Calculations on intermetallic ZrRhAl5 [#123] (ε_biax = -0.8% in the (100) plane) with DFT (LDA) yield a D(E) averaged from about 0.2 eV below to about 0.2 eV above EF of 0.321 states/eV per atom, an E(ε) − E(0) of 2.002 meV/atom and a mean in-plane stress σ∥ (positive = tensile) of -2.398 GPa.